formula	symmetry	method	electronic density of states at the Fermi level N(E_F) [per eV per atom]
Al2Au8V	Cm, No. 8	r2SCAN	0.34
Ni6GeAs	P4/mmm, No. 123	r2SCAN	0.56
Au3CuPt	C2/c, No. 15	r2SCAN	0.32
Co3V	P6_3/mmc, No. 194	r2SCAN	0.73